Computed values

## Al1 Ti1 Zr2(110) in #225, 4.8-Å-thick slab
r2SCAN+SOC results
density of states within about 0.2 eV of the Fermi level: 1.087 states/eV per atom
largest spin moment on one atom: 1.324 μB
largest orbital moment on one atom, in size: 0.027 μB